{"compound": "gas-phase reaction BiCl2(NMe2) → BiCl2 + NMe2", "method": "a collision-limit estimate on ωB97M(2)//PBE0-D3(BJ)", "remark": "not checked against measurements", "log₁₀ of the upper-bound high-pressure-limit rate coefficient in s⁻¹ at 200 °C": -2.5, "log₁₀ of the upper-bound high-pressure-limit rate coefficient in s⁻¹ at 300 °C": 1.3, "log₁₀ of the upper-bound high-pressure-limit rate coefficient in s⁻¹ at 400 °C": 3.9}
{"compound": "gas-phase reaction ZnCl(OSiH3) → Zn(OSiH3) + Cl", "method": "a collision-limit estimate on ωB97M-V//PBE0-D3(BJ)", "remark": "not checked against measurements", "log₁₀ of the upper-bound high-pressure-limit rate coefficient in s⁻¹ at 200 °C": -31.3, "log₁₀ of the upper-bound high-pressure-limit rate coefficient in s⁻¹ at 300 °C": -22.9, "log₁₀ of the upper-bound high-pressure-limit rate coefficient in s⁻¹ at 400 °C": -17.0}
{"compound": "gas-phase reaction ZrCl4(OMe2) → ZrCl4 + Me2O", "method": "a collision-limit estimate on ωB97M(2)//PBE0-D3(BJ)", "remark": "not checked against measurements", "log₁₀ of the upper-bound high-pressure-limit rate coefficient in s⁻¹ at 200 °C": 9.4, "log₁₀ of the upper-bound high-pressure-limit rate coefficient in s⁻¹ at 300 °C": 10.8, "log₁₀ of the upper-bound high-pressure-limit rate coefficient in s⁻¹ at 400 °C": 11.8}
{"compound": "the gas-phase reaction [AlMe2(NMe2)]2 → 2 AlMe2(NMe2)", "method": "a collision-limit estimate on ωB97M-V//PBE0-D3(BJ)", "remark": "not checked against measurements", "log₁₀ of the upper-bound high-pressure-limit rate coefficient in s⁻¹ at 200 °C": -4.5, "log₁₀ of the upper-bound high-pressure-limit rate coefficient in s⁻¹ at 300 °C": -0.3, "log₁₀ of the upper-bound high-pressure-limit rate coefficient in s⁻¹ at 400 °C": 2.7}
{"compound": "gas-phase reaction Mo(PhEt)(CO)3 → Mo(PhEt)(CO)2 + CO", "system": "PhEt: ethylbenzene", "method": "a collision-limit estimate on CCSD(T)//PBE0-D3(BJ)", "remark": "not checked against measurements", "log₁₀ of the upper-bound high-pressure-limit rate coefficient in s⁻¹ at 200 °C": -5.1, "log₁₀ of the upper-bound high-pressure-limit rate coefficient in s⁻¹ at 300 °C": -1.0, "log₁₀ of the upper-bound high-pressure-limit rate coefficient in s⁻¹ at 400 °C": 1.8}
{"compound": "gas-phase reaction SiEt → Si + Et", "method": "a collision-limit estimate on PBE0-D3(BJ)", "remark": "not checked against measurements", "log₁₀ of the upper-bound high-pressure-limit rate coefficient in s⁻¹ at 200 °C": -13.1, "log₁₀ of the upper-bound high-pressure-limit rate coefficient in s⁻¹ at 300 °C": -7.9, "log₁₀ of the upper-bound high-pressure-limit rate coefficient in s⁻¹ at 400 °C": -4.2}
{"compound": "the gas-phase reaction Ni(tfac)2 → Ni(tfac) + tfac", "system": "tfac: trifluoroacetylacetonato", "method": "a collision-limit estimate on r2SCAN-D4//PBE0-D3(BJ)", "remark": "not checked against measurements; a ground state's spin is unsure", "log₁₀ of the upper-bound high-pressure-limit rate coefficient in s⁻¹ at 200 °C": -22.0, "log₁₀ of the upper-bound high-pressure-limit rate coefficient in s⁻¹ at 300 °C": -14.3, "log₁₀ of the upper-bound high-pressure-limit rate coefficient in s⁻¹ at 400 °C": -8.9}
{"compound": "gas-phase reaction TaF4(SH) → TaF4 + SH", "method": "a collision-limit estimate on r2SCAN-D4//PBE0-D3(BJ)", "remark": "not checked against measurements", "log₁₀ of the upper-bound high-pressure-limit rate coefficient in s⁻¹ at 200 °C": -18.9, "log₁₀ of the upper-bound high-pressure-limit rate coefficient in s⁻¹ at 300 °C": -12.5, "log₁₀ of the upper-bound high-pressure-limit rate coefficient in s⁻¹ at 400 °C": -8.0}
{"compound": "the gas-phase reaction HfCl3(OCH2CF3) → HfCl3 + OCH2CF3", "method": "a collision-limit estimate on CCSD(T)//PBE0-D3(BJ)", "remark": "not checked against measurements", "log₁₀ of the upper-bound high-pressure-limit rate coefficient in s⁻¹ at 200 °C": -38.9, "log₁₀ of the upper-bound high-pressure-limit rate coefficient in s⁻¹ at 300 °C": -28.7, "log₁₀ of the upper-bound high-pressure-limit rate coefficient in s⁻¹ at 400 °C": -21.6}
{"compound": "gas-phase reaction [Al(OSiMe3)3]2 → 2 Al(OSiMe3)3", "method": "a collision-limit estimate on ωB97M-V//PBE0-D3(BJ)", "remark": "not checked against measurements", "log₁₀ of the upper-bound high-pressure-limit rate coefficient in s⁻¹ at 200 °C": -11.1, "log₁₀ of the upper-bound high-pressure-limit rate coefficient in s⁻¹ at 300 °C": -5.3, "log₁₀ of the upper-bound high-pressure-limit rate coefficient in s⁻¹ at 400 °C": -1.3}
{"compound": "gas-phase reaction Sn(NH2)2 → Sn(NH2) + NH2", "method": "a collision-limit estimate on CCSD(T)//PBE0-D3(BJ)", "remark": "not checked against measurements", "log₁₀ of the upper-bound high-pressure-limit rate coefficient in s⁻¹ at 200 °C": -17.0, "log₁₀ of the upper-bound high-pressure-limit rate coefficient in s⁻¹ at 300 °C": -11.0, "log₁₀ of the upper-bound high-pressure-limit rate coefficient in s⁻¹ at 400 °C": -6.9}
{"compound": "gas-phase reaction NCl3 → NCl2 + Cl", "method": "a collision-limit estimate on r2SCAN-D4//PBE0-D3(BJ)", "remark": "not checked against measurements", "log₁₀ of the upper-bound high-pressure-limit rate coefficient in s⁻¹ at 200 °C": 2.9, "log₁₀ of the upper-bound high-pressure-limit rate coefficient in s⁻¹ at 300 °C": 5.4, "log₁₀ of the upper-bound high-pressure-limit rate coefficient in s⁻¹ at 400 °C": 7.1}
{"compound": "gas-phase reaction Ru(mmp)2 → Ru(mmp) + mmp", "system": "mmp: 1-methoxy-2-methyl-2-propoxo", "method": "a collision-limit estimate on ωB97M(2)//PBE0-D3(BJ)", "remark": "not checked against measurements", "log₁₀ of the upper-bound high-pressure-limit rate coefficient in s⁻¹ at 200 °C": -29.9, "log₁₀ of the upper-bound high-pressure-limit rate coefficient in s⁻¹ at 300 °C": -20.8, "log₁₀ of the upper-bound high-pressure-limit rate coefficient in s⁻¹ at 400 °C": -14.4}
{"compound": "gas-phase reaction GeH2(PH3) → GeH2 + PH3", "method": "a collision-limit estimate on PBE0-D3(BJ)", "remark": "not checked against measurements", "log₁₀ of the upper-bound high-pressure-limit rate coefficient in s⁻¹ at 200 °C": 5.7, "log₁₀ of the upper-bound high-pressure-limit rate coefficient in s⁻¹ at 300 °C": 7.6, "log₁₀ of the upper-bound high-pressure-limit rate coefficient in s⁻¹ at 400 °C": 8.9}
{"compound": "the gas-phase reaction HfCp2(OMe)2 → HfCp2(OMe) + OMe", "method": "a collision-limit estimate on CCSD(T)//PBE0-D3(BJ)", "remark": "not checked against measurements", "log₁₀ of the upper-bound high-pressure-limit rate coefficient in s⁻¹ at 200 °C": -28.1, "log₁₀ of the upper-bound high-pressure-limit rate coefficient in s⁻¹ at 300 °C": -19.9, "log₁₀ of the upper-bound high-pressure-limit rate coefficient in s⁻¹ at 400 °C": -14.1}
{"compound": "gas-phase reaction BH2(SiH3) → BH2 + SiH3", "method": "a collision-limit estimate on r2SCAN-D4//PBE0-D3(BJ)", "remark": "not checked against measurements", "log₁₀ of the upper-bound high-pressure-limit rate coefficient in s⁻¹ at 200 °C": -19.6, "log₁₀ of the upper-bound high-pressure-limit rate coefficient in s⁻¹ at 300 °C": -13.1, "log₁₀ of the upper-bound high-pressure-limit rate coefficient in s⁻¹ at 400 °C": -8.6}
{"compound": "gas-phase reaction InCl2(NSi2H6) → InCl2 + NSi2H6", "system": "NSi2H6: disilylamido", "method": "a collision-limit estimate on CCSD(T)//PBE0-D3(BJ)", "remark": "not checked against measurements", "log₁₀ of the upper-bound high-pressure-limit rate coefficient in s⁻¹ at 200 °C": -16.2, "log₁₀ of the upper-bound high-pressure-limit rate coefficient in s⁻¹ at 300 °C": -10.0, "log₁₀ of the upper-bound high-pressure-limit rate coefficient in s⁻¹ at 400 °C": -5.6}
{"compound": "gas-phase reaction [LiCl]2 → 2 LiCl", "method": "a collision-limit estimate on ωB97M(2)//PBE0-D3(BJ)", "remark": "not checked against measurements", "log₁₀ of the upper-bound high-pressure-limit rate coefficient in s⁻¹ at 200 °C": -6.5, "log₁₀ of the upper-bound high-pressure-limit rate coefficient in s⁻¹ at 300 °C": -2.6, "log₁₀ of the upper-bound high-pressure-limit rate coefficient in s⁻¹ at 400 °C": 0.2}
{"compound": "the gas-phase reaction In(OAc)3 → In(OAc)2 + OAc", "method": "a collision-limit estimate on ωB97M-V//PBE0-D3(BJ)", "remark": "not checked against measurements", "log₁₀ of the upper-bound high-pressure-limit rate coefficient in s⁻¹ at 200 °C": -25.5, "log₁₀ of the upper-bound high-pressure-limit rate coefficient in s⁻¹ at 300 °C": -17.6, "log₁₀ of the upper-bound high-pressure-limit rate coefficient in s⁻¹ at 400 °C": -12.0}
{"compound": "gas-phase reaction V(vinyl)4 → V(vinyl)3 + vinyl", "method": "a collision-limit estimate on ωB97M(2)//PBE0-D3(BJ)", "remark": "not checked against measurements", "log₁₀ of the upper-bound high-pressure-limit rate coefficient in s⁻¹ at 200 °C": -5.1, "log₁₀ of the upper-bound high-pressure-limit rate coefficient in s⁻¹ at 300 °C": -0.9, "log₁₀ of the upper-bound high-pressure-limit rate coefficient in s⁻¹ at 400 °C": 2.1}
{"compound": "the gas-phase reaction Te(NEt2)2 → Te(NEt2) + NEt2", "method": "a collision-limit estimate on ωB97M-V//PBE0-D3(BJ)", "remark": "not checked against measurements", "log₁₀ of the upper-bound high-pressure-limit rate coefficient in s⁻¹ at 200 °C": 2.1, "log₁₀ of the upper-bound high-pressure-limit rate coefficient in s⁻¹ at 300 °C": 5.3, "log₁₀ of the upper-bound high-pressure-limit rate coefficient in s⁻¹ at 400 °C": 7.5}
{"compound": "gas-phase reaction Ge(dmp)2 → Ge(dmp) + dmp", "system": "dmp: 3-dimethylaminopropyl", "method": "a collision-limit estimate on PBE0-D3(BJ)", "remark": "not checked against measurements", "log₁₀ of the upper-bound high-pressure-limit rate coefficient in s⁻¹ at 200 °C": -7.7, "log₁₀ of the upper-bound high-pressure-limit rate coefficient in s⁻¹ at 300 °C": -2.6, "log₁₀ of the upper-bound high-pressure-limit rate coefficient in s⁻¹ at 400 °C": 1.0}
{"compound": "gas-phase reaction PCl2(SH) → PCl2 + SH", "method": "a collision-limit estimate on PBE0-D3(BJ)", "remark": "not checked against measurements", "log₁₀ of the upper-bound high-pressure-limit rate coefficient in s⁻¹ at 200 °C": -11.0, "log₁₀ of the upper-bound high-pressure-limit rate coefficient in s⁻¹ at 300 °C": -6.1, "log₁₀ of the upper-bound high-pressure-limit rate coefficient in s⁻¹ at 400 °C": -2.6}
{"compound": "gas-phase reaction Cu(acac)(N2) → Cu(acac) + N2", "system": "acac: acetylacetonato", "method": "a collision-limit estimate on PBE0-D3(BJ)", "remark": "not checked against measurements", "log₁₀ of the upper-bound high-pressure-limit rate coefficient in s⁻¹ at 200 °C": 8.0, "log₁₀ of the upper-bound high-pressure-limit rate coefficient in s⁻¹ at 300 °C": 9.6, "log₁₀ of the upper-bound high-pressure-limit rate coefficient in s⁻¹ at 400 °C": 10.7}